## KTlGa$_2$Te$_3$ (1 1 1) surface in P2/m
r2SCAN+rVV10 results
surface energy: 0.38 J/m²

## Cd4N2Se in I-4, (102) surface
r²SCAN results
remark: perhaps lowered by a distortion
surface energy: 0.53 J/m²

## ReBr3 in R-3m, (12-32) surface
r²SCAN results
surface energy: 0.03 J/m²

## ScZr3Ru4 in Im-3m, (211) surface
r²SCAN results
surface energy: 2.51 J/m²

## Cr$_4$Al (10$\bar{1}$1) surface in R$\bar{3}$m
r²SCAN results
remark: may be polar
surface energy: 2.52 J/m²

## Ag$_3$Mg$_2$AuGe$_2$Te$_8$ (1 0 3) surface in P$\bar{4}$
r2SCAN+rVV10 results
surface energy: 0.43 J/m²

## FeNi$_3$B$_2$ (1 1 0) surface in Fmm2
r²SCAN results
surface energy: 2.44 J/m²

## Fe3CoSi4 in P31, (01-12) surface
r²SCAN results
surface energy: 2.13 J/m²

## Ta$_4$SiAs$_3$ (0 0 1) surface in Pmm2
r2SCAN+rVV10 results
surface energy: 2.33 J/m²

## Pt$_5$Si$_3$ (1 3 0) surface in Pbam
r²SCAN results
surface energy: 1.32 J/m²

## YGe3 in Cmcm, (130) surface
r2SCAN+rVV10 results
surface energy: 1.12 J/m²

## BaMg3Zn2 in P6/mmm, (10-10) surface
r²SCAN results
surface energy: 0.70 J/m²

## RbFeF$_6$ (41$\bar{5}$0) surface in R$\bar{3}$
r2SCAN+U results
surface energy: 0.13 J/m²

## gallium nitride (GaN) in Fm$\bar{3}$c, (1 0 0) slab
r²SCAN results
surface energy: 0.75 J/m²

## Zr$_4$O$_5$N$_2$ (2 0 1) surface in Fmm2
r²SCAN results
surface energy: 1.19 J/m²

## silver bismuth selenide (AgBiSe$_2$) in Fd$\bar{3}$m, (2 1 0) slab
r2SCAN+rVV10 results
surface energy: 0.59 J/m²

## LiPt2Be2 in I4/mmm, (001) surface
r²SCAN results
surface energy: 0.59 J/m²

## NdCrOS2 in C2/m, (001) surface
r²SCAN results
remark: may be polar
surface energy: 1.17 J/m²

## CuBS$_2$ (0 2 1) surface in Cc
r²SCAN results
surface energy: 0.44 J/m²

## Mo$_2$Tc (20$\bar{2}$1) surface in P$\bar{3}$m1
r2SCAN+rVV10 results
surface energy: 3.44 J/m²

## iron germanium sulfide (Fe$_2$GeS$_4$) in P$\bar{4}$2m, (2 0 1) slab
r²SCAN results
surface energy: 0.59 J/m²

## La$_3$Cu$_3$Bi$_2$Sb$_2$ (1 0 0) surface in I2$_1$3
r²SCAN results
remark: may be polar
surface energy: 0.99 J/m²

## MgAu2O4 in I41/a, (121) surface
r²SCAN results
surface energy: 1.31 J/m²

## Ag$_2$NOF$_7$ (2 0 $\bar{1}$) surface in P1
r2SCAN+rVV10 results
surface energy: 0.26 J/m²

## rhombohedral lanthanum gallate (10$\bar{1}$4) surface
r²SCAN results
surface energy: 1.19 J/m²

## orthorhombic beryllium silicon nitride (1 1 0) surface in Pna2$_1$
r2SCAN+rVV10 results
surface energy: 2.69 J/m²

## CsSr2LaNi8P8 in P4mm, (001) surface, no spin
r²SCAN results
surface energy: 0.36 J/m²

## cesium aluminate (CsAlO$_2$) in I4/mmm, (1 0 0) slab
r²SCAN results
surface energy: 0.84 J/m²

## Li$_6$Cd$_5$SnSb$_4$ (2 1 1) surface in I$\bar{4}$
r2SCAN+rVV10 results
surface energy: 0.46 J/m²

## tetraarsenic pentasulfide (As$_4$S$_5$) in P2$_1$/m, (1 1 $\bar{2}$) slab
r2SCAN+rVV10 results
surface energy: 0.18 J/m²

## In$_3$Te$_2$S (0 1 0) surface in Imm2
r²SCAN results
surface energy: 0.21 J/m²

## BiRuTe in P21/c, (001) surface
r2SCAN+rVV10 results
surface energy: 1.15 J/m²